Compound & Space group & Functional & Main component Vzz of the EFG tensor at Ag [×10²¹ V/m²] & Asymmetry parameter of the electric field gradient at Ag & Main component Vzz of the EFG tensor at S [×10²¹ V/m²] & Asymmetry parameter of the electric field gradient at S & Magnitude of e²qQ/h at the S site [MHz] & S NQR frequency ν_NQR (highest line) [MHz] \\
\hline
AgSCl & Cm, #8 & r2SCAN+rVV10 & 6.78 & 0.40 & 12.6 & 0.21 & 21.2 & 10.7 \\